TASK gives an O vacancy near the interface of monoclinic HfO2(001) on amorphous SiO2 (3.4 Å into the monoclinic HfO2 from interface 1, at a site bonded to 3 Hf) (remark: one site in one model; a metastable level in HSE06; the defect moves or rebonds away from this site; a nearby site is lower; a lower state of another sort isn't counted; the same calculation in HSE06 missed its lab check) a transition level above valence band of monoclinic HfO2 (+2/+1) of 4.47 eV.